DFT results

crystal	space group	functional	density of states within about 0.4 eV of the Fermi level [states/eV per atom]
TaMo2N3	P-31m	HSE06	0.356